Simulation summary

When an interstitial H atom adjacent to substitutional vanadium on the Si site in 4H-SiC (4H polytype, charge +2, C3v symmetry, local vibrational mode: the only one found about its light atoms, mainly a stretch of C-H) is calculated with PBEsol at r²SCAN's lattice (remark: further local modes may be missing), the harmonic frequency is 3035 cm⁻¹.
When interstitial H in amorphous In-Zn-O with an In/Zn atomic ratio of 2/1 (mean over O sites bonded to 2 In + 2 Zn) is calculated with r²SCAN (remark: a learned potential made the glass; not checked against measurements), the energy relative to the mean O site, charge state +1 is -0.01 eV.